We ran Boltzmann equation in r2SCAN on rhombohedral Li$_3$LuO$_3$ in R$\bar{3}$ (temperature: 600) and found that its mean relative phonon linewidth at 600 K (BTE, r2SCAN) is 8.63 %.